Simulation summary

1. magnesium gallium telluride (MgGa2Te4) in R-3m, no. 166: HSE06+D3 magnetic moment 0.0 μ_B/atom
2. beta-Ag2Te in P21/c, element: Ag, temperature: 600, vacancies: 0: PET-MAD corrected by r²SCAN+rVV10, by classical dynamics logarithm of the silver tracer diffusion coefficient D* (or its upper limit) in the pristine crystal at 600 K -4.72 log₁₀ of cm²/s, log₁₀ Ag-ion conductivity (or upper bound) of the defect-free crystal at 600 K from MD with a DFT-corrected potential 0.36 S/cm, activation energy for Ag diffusion in the perfect crystal from MD with a DFT-corrected potential 0.11 eV
3. bismuth aluminum sulfide (BiAlS3) in Pm, no. 6, S vacancy: the study of a defect in HSE06 (with r²SCAN+rVV10's lattice and size correction) HSE06 donor ionization energy 1.35 eV, HSE06 defect acceptor level above the VBM 1.98 eV, depth of the deepest anion vacancy level from the nearest band edge (HSE06) 1.35 eV
4. (110)-oriented Cu2SiTe3 surface in Cmc2_1, no. 36: r2SCAN γ_surf 0.3 J/m^2
5. intermetallic K4PtIn2 in P-3m1, no. 164: r²SCAN+rVV10 bulk modulus B 9 GPa
6. rhodium aluminide in Pnma, no. 62: r²SCAN, from the Fermi surface mean intraband plasma frequency 5.23 eV
7. HfMnGe in Pnma: r2SCAN bulk modulus B 129 GPa
8. (013)-oriented intermetallic TiAl2 surface in Immm, no. 71: r2SCAN γ_surf 0.9 J/m^2
9. bismuth selenide in P6_3mc, no. 186: r²SCAN+rVV10 magnetic moment 0.0 μ_B/atom
10. AlSiTe in R-3m, no. 166: r²SCAN+rVV10 average volume per atom 27 Å³ per atom
11. Ga5As3S3 in Pna2_1, no. 33, Ge substitutional on As: r²SCAN+rVV10, against HSE06's band edges dopant acceptor ionisation energy from the valence-band edge 0.45 eV, deepest defect level measured from the nearest band edge 0.45 eV
12. gold titanium nitride (Au4Ti11N8) in R-3m, no. 166, (0001) surface plane: r2SCAN γ_surf 1.0 J/m^2
13. Ba2La3Ti3NbO15 in P3c1, no. 158: HSE06 theoretical bandgap energy 4.5 eV
14. lutetium oxyfluoride in P4/nmm, no. 129: r2SCAN theoretical bandgap energy 5.0 eV
15. Mg3In2AlP3Se2S in Pmc2_1, no. 26: r²SCAN+rVV10 theoretical bandgap energy 2.2 eV
16. open-framework silicon (Si24) in Cmcm, no. 63: r2SCAN formation energy per atom 0.1 eV per atom